Calculated properties

compound & case & theory & remark & oxygen-17 quadrupolar coupling C_Q [MHz] \\
\hline
amorphous In-Ga-Zn oxide (In:Ga:Zn = 5:1:3) & O atom (bonded to 3 In and 1 Zn; to 3 In without the defect; 3.63 Å from the defect) at an O vacancy holding one H (charge +1; as H on metal; the missing O was bonded to 2 In, 1 Ga and 1 Zn; nearest metals Ga at 2.0 Å, In at 2.3 Å, In at 2.5 Å, Zn at 2.5 Å and In at 3.4 Å) & LAK on r2SCAN geometries & such values missed their lab check; a learned potential made the glass; the sign means little, as η is near 1 & 2.32 \\